According to HSE03, In3AlGa4As8 in Pm (remark: doubtful: it includes the strain energy of another functional's geometry) has a mixing energy relative to In3Ga5As8 and In3Al5As8 in the Amm2 structure of 0.426 meV/atom.